Calculated properties

K2Mo3As3 (P-6m2, #187) | HSE06 | near-Fermi-level density of states (DOS, window half-width ≈ 0.4 eV): 0.302 states/eV per atom